Computed values

free-standing (001) slab of monoclinic (P21/c) ZrO2 with 6 cation layers, each face losing 1 O per 27 Å² and gaining 2 Cl for every O lost by r2SCAN+rVV10 (remark: not checked against measurements) → Δd_1,2/d_bulk (cation layers counted from the surface, average of both surfaces) -8.3 %, Δd_2,3/d_bulk (cation layers counted from the surface, average of both surfaces) -3.1 %, Δd_3,4/d_bulk (cation layers counted from the surface, average of both surfaces) -2.1 %
free-standing (010) slab of polar orthorhombic (Pca21) HfO2 with 2 cation layers, polar axis: c, adsorbed H2O: 2 per face, cell area: 26 Å² by r2SCAN+rVV10 (remark: not checked against measurements) → Δd_1,2/d_bulk (cation layers counted from the surface, average of both surfaces) -1.0 %
a free-standing (-101) film of 8 cation layers cut from monoclinic (P21/c) Hf0.5Zr0.5O2, Hf and Zr in alternate planes, with 1 NH3 taken up on each face per 35 Å² cell by r2SCAN+rVV10 (remark: not checked against measurements) → Δd_1,2/d_bulk (cation layers counted from the surface, average of both surfaces) -6.6 %, Δd_2,3/d_bulk (cation layers counted from the surface, average of both surfaces) 0.6 %, Δd_3,4/d_bulk (cation layers counted from the surface, average of both surfaces) 0.7 %, Δd_4,5/d_bulk (cation layers counted from the surface, average of both surfaces) -0.9 %